Calculated properties

[rev-vdW-DF2//r2SCAN+rVV10] (101) face of α-cristobalite (SiO2) bearing 4.9 single silanols (≡Si–OH) per square nanometre, reaction O-Zr(NEtMe)3* + N2H4 → O-Zr(NEtMe)2(NHNH2)* + HNEtMe (co-reactant's ligand exchange; following O-H* + Zr(NEtMe)4 → O-Zr(NEtMe)3* + HNEtMe; the grafted Zr is bonded to one O and one OH of the surface), calculated in a cell of 1.63 square nanometers (remark: not checked against measurements; includes a rearrangement after desorption; other bonds change too): desorption energy of the gaseous product = -0.02 eV